Simulation summary

When a sheet of C (+1.5% biaxial strain in its plane) is calculated with PET-OMat-S (machine-learned potential), the total energy per atom referenced to zero strain is 14.66 meV atom⁻¹ and the mean in-plane 2D stress (positive = tensile) is 5.742 N/m.
We ran SevenNet-l3i5 (machine-learned potential) on cubic Ru2AsSi (space group Fm-3m) and found that its lowest optical phonon frequency at Γ (imaginary shown as negative) is 103.0 cm⁻¹.